| Formula | Space group | Case | Functional | Computed energy gap [eV] |
|---|---|---|---|---|
| Pt2Te2ClF3 | P1 | - | DFT-HSE06 | 2.17 |
| monoclinic YAlHfN2 | C2/m, no. 12 | - | DFT-r2SCAN | 0.00 |
| orthorhombic BeZnSeTe | Pmm2, no. 25 | +1% axial strain in the [001] direction | DFT-HSE06 | 2.32 |
| orthorhombic LaPdZnGa2 | F222, no. 22 | - | DFT-PBEsol | 0.00 |
| tetragonal Ta2Pb | I4/mmm, no. 139 | biaxially strained by -3.6% in the (110) plane, cell otherwise fixed | M06-SX | 0.00 |
| monoclinic TeSe2 | C2, no. 5 | -1% axial strain in the [010] direction | HSE06+D3 | 1.57 |
| cubic CsPN2 | Fd-3m, no. 227 | - | vdW-DF-cx | 2.26 |
| tetragonal Sr3La2O5Te | P4/mmm, no. 123 | - | r2SCANh | 1.80 |
| cubic NaIr2 | Fd-3m, no. 227 | lattice parameters set to NaPt2 values | optB88-vdW | 0.00 |
| trigonal WMo2O8 | P-3m1, no. 164 | biaxially strained by -1.5% in the (0001) plane | DFT-HSE06 | 0.00 |
| rhombohedral Y2LuAlS6 | R3, no. 146 | - | DFT-r2SCAN | 2.60 |
| monoclinic ordered PtSSe0.5Te0.5 | Pm, no. 6 | sheared by +0.75% between the [010] and [100] axes | rVV10 | 0.00 |
| CaSiSeO6 | P312 | - | evGW0@PBEsol | 6.17 |
| tetragonal PdPtAgZn | I4/mmm, no. 139 | - | DFT-PBEsol | 0.00 |
| tetragonal SrAcInO4 | I4mm, no. 107 | - | DFT-PBEsol | 2.62 |
| orthorhombic InAl2NAs2 | Imm2, no. 44 | lattice parameters set to InAl2NP2 values | DFT-HSE06 | 1.03 |